First-principles data

Compound  Method  Interface energy E$_{int}$ [J/m²]
Si(111) contacted by LaNi$_3$  DFT (r2SCAN)  -0.99
NiP3 on GaN(000-1)  DFT (r2SCAN)  1.75
Cd$_2$SeTe(001) contacted by Ca$_2$N  DFT (r2SCAN)  -2.23
Ge(111) contacted by LaIr$_5$  DFT (r2SCAN)  -0.82